DFT-PBE run on B20-type manganese monogermanide(001) slab, t_film = 7.1 Å finished: DOS near EF (about ±0.2 eV) = 0.701 states/eV per atom, near-EF spin polarization = -9.00 %, largest on-site spin moment = 3.092 μB
DFT-PBE run on tetragonal caesium superoxide(001) slab, t_film = 7.1 Å finished: vacuum work function = 3.64 eV
HSE03 run on ZnInAlO4 (R3m), In(Al)× center, 49-atom simulation cell finished: calculated widest gap in the density of states around EF = 3.084 eV, calculated gap between the highest occupied and lowest unoccupied levels = 3.084 eV
DFT-PBE run on Nb2CN (P-6m2), Sb(Nb) center, x_Sb = 25% finished: DOS near EF (about ±0.4 eV) = 0.442 states/eV per atom
PBE+D3(BJ) run on β-zirconium chloronitride, H(i)× center, vs. pure elements, 24 atoms/cell finished: defect formation enthalpy ΔHf = 1.35 eV
revTPSS run on WMoTe4 (Cm) finished: calculated band-gap energy = 0.82 eV
PW91 run on MnP-type NiSi (Pnma), (001) surface, 11.2 Å film (remark: doubtful: it includes the strain energy of another functional's geometry) finished: E_surf = 1.79 J m-2
DFT-PBEsol run on Mn3Sn, (0001) film, ~8 Å thick, outermost Mn replaced by Ni finished: net magnetic moment μ = 1.18 μ_B/atom
HSE06@PBE run on WMoSe4 (C2/m), sheet, 2 layers thick finished: ionization potential (IP) = 5.16 eV
revTPSS run on Pb2Si4C5Ge (Pm) (remark: doubtful: it includes the strain energy of another functional's geometry) finished: E_f = 0.44 eV atom⁻¹
DFT-PBEsol run on theta-TaN (P-6m2), neutral H interstitial, 36-atom cell finished: DOS near EF (about ±0.4 eV) = 0.070 states/eV per atom
HSE06@PBE run on Ga2Al3P3As2(010) slab (Cm), t_film = 7.8 Å finished: ionization potential (IP) = 5.88 eV
PET-MAD-S 1.6 (machine-learned potential) run on tin(II) fluoride (SnF2) (P41212), (001) slab, t_film = 10.6 Å finished: E_surf = 0.18 J m-2
vdW-DF-cx run on 2H-WTe2 (P63/mmc), sheet, 1 layer finished: conduction band minimum below the vacuum level = 3.65 eV
MACE-MPA-0 (machine-learned potential) run on TaCo3Al2 (Pmma) finished: E_f = -0.45 eV atom⁻¹
PBE+D3 run on wurtzite gallium(III) arsenide(11-20) slab (P63mc), t_film = 8.0 Å finished: ionization potential (IP) = 5.17 eV [experimental value: GaAs (F-43m): ionisation energy 5.56 eV]
HSE06@PBE run on Mg3ZnSe3S (Cm) finished: calculated band-gap energy = 3.18 eV
PET-OMat-S (machine-learned potential) run on Ru2RhNiAl4 (R-3m), Va(Ni)× center, vs. pure elements, 32 atoms/cell finished: defect formation enthalpy ΔHf = 2.21 eV
DFT-PBEsol run on Ta6NbRu5Cu2 (Pm), Va(Ru)× center (site 1 of 5), vs. pure elements, 28 atoms/cell finished: defect formation enthalpy ΔHf = 2.35 eV
r²SCAN+rVV10 run on Mo2STe3 (Imm2), Bi(Te) center (site 3 of 3), x_Bi = 8.33% finished: lattice parameter a = 3.427 Å, b = 28.53 Å, cell parameter along the c axis = 5.922 Å, avg. dopant–NN distance (3 neighbors) = 2.867 Å, change in average atomic volume = 0.132 %
WC run on GeSi5 (P3m1) (remark: doubtful: it includes the strain energy of another functional's geometry) finished: E_f = 0.01 eV atom⁻¹
DFT (LDA) run on Al3P2As(100) slab (Imm2), t_film = 3.9 Å finished: calculated lowest direct band-gap energy E_dir = 2.237 eV
PBE+D3(BJ) run on MoSTe (P63mc), W substituting for Mo, 1 in 8 finished: lattice parameter a = 3.314 Å, cell parameter along the c axis = 12.75 Å, avg. dopant–NN distance (6 neighbors) = 2.564 Å, change in average atomic volume = 0.116 %
DFT-PBEsol run on disodium metasilicate (Na2SiO3) (Cmc21), Zn(Na) center, x_Zn = 12.5% finished: calculated widest gap in the density of states around EF = 2.830 eV, calculated gap between the highest occupied and lowest unoccupied levels = 0.000 eV
DFT-PBEsol run on silicon dioxide (SiO2) (Pna21), (010) slab, t_film = 14.1 Å finished: calculated band-gap energy = 3.77 eV [experimental value: bulk SiO2 (phase not stated): band gap 9.0 eV (indirect)]
r²SCAN+D3(BJ) run on indium(II) telluride (InTe) (P-6m2), sheet, 2 layers thick finished: ionization potential (IP) = 5.30 eV
DFT-PBEsol run on AgMg2GaS4 (Pmn21) finished: lattice parameter a = 8.003 Å, b = 6.741 Å, cell parameter along the c axis = 6.456 Å
SevenNet-l3i5 (machine-learned potential) run on BaSrHfTiO6 (F-43m) finished: θD^el = 518.7 K
DFT (LDA) run on bcc elemental iron(110) slab, t_film = 5.9 Å finished: calculated band-gap energy = 0.00 eV [experimental value: bulk Fe (Im-3m): band gap 0 eV (a metal, no gap)]
DFT-PBE run on bct elemental tin(100) slab (I4/mmm), t_film = 6.0 Å finished: DOS near EF (about ±0.4 eV) = 0.482 states/eV per atom
DFT-PBE run on ZrWN2(11-20) slab (P-6m2), t_film = 7.3 Å (remark: doubtful: it includes the strain energy of another functional's geometry) finished: E_surf = 0.98 J m-2
DFT-PBEsol run on HfZrTiN3 (P3m1), Va(Ti)× center, 24-atom simulation cell finished: mean outward relaxation of the nearest neighbours around the defect = 0.089 Å, maximum atomic displacement in the host lattice = 0.094 Å